Computed values

## Cu2SnSiP4 (Ama2, orthorhombic)
DFT-PBEsol results
calculated band gap: 0.00 eV

## CaSc2O4 (Fd-3m)
CAM-B3LYP results
minimum optical phonon frequency ω_min at the Γ point (imaginary modes negative): 167.0 cm⁻¹

## lead cadmium selenide Pb3CdSe4 (I4/mmm, tetragonal), I4/mmm order
DFT-PBEsol results
E_f: -0.49 eV atom⁻¹

## BeCu2GeO4 (I-4)
DFT (LDA) results
remark: doubtful: it includes the strain energy of another functional's geometry
E_f: -1.59 eV atom⁻¹